Computed values

The (11-20) surface of Cd4ZnS4Te (R3m) (6.2 Å film) was studied in vdW-DF-cx, where its valence band maximum below the vacuum level equals 5.64 eV.

Within PBEsol, the (010) surface of zinc metatitanate (ZnTiO3) (Cmc2_1) (13.7 Å thin film) is found to have a valence band maximum below the vacuum level of 6.35 eV.

A 2D form of ytterbium oxybromide (YbOBr) (P4/nmm) (3-layer) was studied in r²SCAN+D3(BJ) (remark: 4f levels left out), where its valence band maximum below the vacuum level equals 7.53 eV.

Within LDA, substitutional aluminum on the germanium site in a sheet of germanium monoxide (GeO) (x_Al = 25%) (remark: doubtful) is found to have a valence band maximum below the vacuum level of 4.03 eV.

NaClF2(10-10) surface (R-3m) (5.4 Å thin film) was studied in HSE06, where its valence band maximum below the vacuum level equals 7.57 eV.

The (11-20) surface of CdIn4As4Se (R3m) (4.3 Å film) was studied in LDA, where its valence band maximum below the vacuum level equals 5.39 eV.

Within HSE06, Cs2CuAuCl2Br4(100) surface (I4/mmm) (11.2 Å thin film) is found to have a valence band maximum below the vacuum level of 6.42 eV.

The (001) surface of thallium triiodide (TlI3) (Pnma) (9.6 Å thin film) was studied in HSE12, where its valence band maximum below the vacuum level equals 6.97 eV.

Within HSE06, In2Al3P2As3(100) surface (C2) (9.1 Å thin film) is found to have a valence band maximum below the vacuum level of 4.94 eV.

RhAsS(010) surface (Pca2_1) (17.3 Å thin film) was studied in PBEsol, where its valence band maximum below the vacuum level equals 4.89 eV.

Cs2PtH4(100) surface (P4_2/mnm) (6.1 Å thin film) was studied in HSE12s, where its valence band maximum below the vacuum level equals 4.87 eV.

Within SCAN+rVV10, IrSbS(010) surface (Pca2_1) (18.1 Å thin film) is found to have a valence band maximum below the vacuum level of 5.03 eV.

Within HISS, the (001) surface of cadmium diarsenide (CdAs2) (P4_12_12) (10.3 Å thin film) is found to have a valence band maximum below the vacuum level of 5.09 eV.

Within HSE12s, TeSe(001) surface (P2_12_12_1) (11.2 Å thin film) (remark: doubtful: this k-mesh is coarse for a metal) is found to have a valence band maximum below the vacuum level of 5.08 eV.

Ba2CuP2O8(001) surface (C2/m) (13.2 Å thin film) was studied in HSE06 (remark: not the ground state), where its valence band maximum below the vacuum level equals 6.66 eV.

Within MS1, the (11-20) surface of Hg4ZnSe2Te3 (R3m) (8.9 Å film) is found to have a valence band maximum below the vacuum level of 5.16 eV.

The (100) surface of InGaTe3 (C2) (6.4 Å film) was studied in r2SCAN, where its valence band maximum below the vacuum level equals 5.54 eV.

Ca2MgO3(11-20) surface (P-3m1) (9.7 Å thin film) was studied in rev-vdW-DF2, where its valence band maximum below the vacuum level equals 4.15 eV.

Na5HCl4(11-20) surface (R-3m) (5.8 Å thin film) was studied in PBEsol+D3, where its valence band maximum below the vacuum level equals 4.44 eV.

The (110) surface of Sr2Zr3O8 (C2/m) (5.6 Å film) was studied in LDA, where its valence band maximum below the vacuum level equals 5.44 eV.

A 2D form of MgPSe3 (R-3) (2-layer) was studied in r²SCAN+rVV10, where its valence band maximum below the vacuum level equals 6.25 eV.

Within PBEsol, hexagonal barium bromide(10-10) surface (7.3 Å thin film) is found to have a valence band maximum below the vacuum level of 7.14 eV.

Within PBEsol, BeHgS2(100) surface (Pna2_1) (6.4 Å thin film) is found to have a valence band maximum below the vacuum level of 6.16 eV.

ullmannite-type IrSbSe(001) surface (6.2 Å thin film) was studied in PBEsol, where its valence band maximum below the vacuum level equals 4.77 eV.

MgCdSSe(010) surface (Pmc2_1) (7.2 Å thin film) was studied in PBEsol, where its valence band maximum below the vacuum level equals 6.13 eV.

The (100) surface of HfSi2C3 (Imm2) (9.6 Å film) was studied in r²SCAN+D3(BJ), where its valence band maximum below the vacuum level equals 4.50 eV.

Within v2-sregTM, a 2D form of Sb3AsS6 (P2_1/m) (2-layer) is found to have a valence band maximum below the vacuum level of 5.37 eV.

Within PBEsol, BaZnSi(11-20) surface (P6_3/mmc) (4.3 Å thin film) is found to have a valence band maximum below the vacuum level of 2.80 eV.

YScIn2N4(110) surface (P4mm) (11.7 Å thin film) was studied in HSE12s, where its valence band maximum below the vacuum level equals 4.28 eV.

A neutral S-on-P antisite in a sheet of CaPS3 (40-atom cell) was studied in HISS (remark: doubtful), where its valence band maximum below the vacuum level equals 6.04 eV.

Within r2SCAN, Mg3Pb4Se7(100) surface (C2/m) (8.3 Å thin film) is found to have a valence band maximum below the vacuum level of 5.27 eV.

The (100) surface of SnSi2Ge3 (C2/m) (17.2 Å film, hydrogen-capped) was studied in HSEsol, where its valence band maximum below the vacuum level equals 4.73 eV.